Simulation summary

[hybrid DFT (HSE06)] ordered In0.125Al0.875P0.375As0.625 (Cm), neutral As-site vacancy (VAs) (site 3 of 5), 48-atom supercell, referenced to the pure elements (remark: doubtful: it includes the strain energy of another functional's geometry): formation energy = 4.65 eV
[DFT (PBEsol)] Cs2Pb2Se4Sr (C2/m), neutral Se-on-Pb antisite defect (SePb), 27-atom supercell, referenced to the pure elements: formation energy = 1.16 eV
[DFT (LDA)] Mg9SrY2 (R-3m), neutral Y-site vacancy (VY), 48-atom supercell, referenced to the pure elements (remark: doubtful: it includes the strain energy of another functional's geometry): formation energy = 2.00 eV
[SOGGA] Ca2Pt3Rh (R-3m), neutral O interstitial (O(i)), 24-atom supercell, referenced to the pure elements (remark: doubtful: it includes the strain energy of another functional's geometry): formation energy = -0.81 eV